Calculated properties

K2MnCrN4 (C2, no. 5) by r2SCAN meta-GGA => atomic volume 15.3 A^3/atom
Cs3In2P3 (P2_1/m, no. 11) by r2SCAN+rVV10 => atomic volume 33.0 A^3/atom
KLuNiO3 (Cmcm, no. 63) by r2SCAN+U => atomic volume 15.7 A^3/atom
Cs2SBr6 (Fm-3m) by r2SCAN+rVV10 => atomic volume 32.9 A^3/atom
Cs2Rb6KF (P1, no. 1) by r2SCAN meta-GGA => atomic volume 82.4 A^3/atom
Ba4IrPt (C2/c) by r2SCAN+rVV10 => atomic volume 42.0 A^3/atom
CaAg4Al2 (I4/mmm, no. 139) by r2SCAN meta-GGA => atomic volume 18.5 A^3/atom
K2Mg3AcF12 (R-3m, no. 166) by r2SCAN meta-GGA => atomic volume 14.4 A^3/atom
HfFeAs (P4/nmm, no. 129) by r2SCAN meta-GGA => atomic volume 15.7 A^3/atom
HfNiPdZn (I-4m2, no. 119) by r2SCAN meta-GGA => atomic volume 14.7 A^3/atom
Sc3AgGa2 (P4/mmm, no. 123) by r2SCAN meta-GGA => atomic volume 19.1 A^3/atom
SrCa2Al4 (Immm, no. 71) by r2SCAN meta-GGA => atomic volume 27.3 A^3/atom
PdPtZn6 (Fmmm) by r2SCAN meta-GGA => atomic volume 14.1 A^3/atom
SrHfAs2 (R3m, no. 160) by r2SCAN+rVV10 => atomic volume 24.6 A^3/atom
Ca2AcBiO6 (R3, no. 146) by r2SCAN meta-GGA => atomic volume 15.7 A^3/atom
SrLa2Au3 (P4/mmm, no. 123) by r2SCAN meta-GGA => atomic volume 27.3 A^3/atom
Fe2SbCl8 (C2/m, no. 12) by r2SCAN+U+rVV10 => atomic volume 26.8 A^3/atom
Ba4SrIn5Sn (P-6m2, no. 187) by r2SCAN meta-GGA => atomic volume 35.5 A^3/atom
Ba3Ga3As5 (R-3c, no. 167) by r2SCAN+rVV10 => atomic volume 29.0 A^3/atom
Hf3Ta3N (Fd-3m, no. 227) by r2SCAN meta-GGA => atomic volume 17.5 A^3/atom
Sr2Sn3O8 (P6_3mc, no. 186) by r2SCAN meta-GGA => atomic volume 15.5 A^3/atom
Sc6IrIn5 (Immm, no. 71) by r2SCAN meta-GGA => atomic volume 21.3 A^3/atom
La2Au3Zn4Ga (P-4m2, no. 115) by r2SCAN meta-GGA => atomic volume 20.4 A^3/atom
Ba8RhPd3 (C222, no. 21) by r2SCAN meta-GGA => atomic volume 45.1 A^3/atom
Y5Al3 (I4/mcm, no. 140) by r2SCAN meta-GGA => atomic volume 27.2 A^3/atom
SrPt4B4 (I4/m, no. 87) by r2SCAN meta-GGA => atomic volume 13.8 A^3/atom
Cs4CeTh3S8 (R-3m) by r2SCAN+rVV10 => atomic volume 30.4 A^3/atom
BaYAg10 (Pmmm, no. 47) by r2SCAN meta-GGA => atomic volume 21.5 A^3/atom
Fr4As2O5 (Cm, no. 8) by r2SCAN+rVV10 => atomic volume 25.9 A^3/atom
ScCoSn (P4/nmm) by r2SCAN meta-GGA => atomic volume 19.3 A^3/atom
Eu5Ge3 (I4/mcm) by r2SCAN meta-GGA => atomic volume 28.9 A^3/atom
Sc3HfP4 (Cmmm, no. 65) by r2SCAN meta-GGA => atomic volume 18.5 A^3/atom